First-principles data

PET-OMat-S (machine-learned potential) predicts that SrCu2Al (space group P63/mmc) has a bulk modulus of 52 GPa.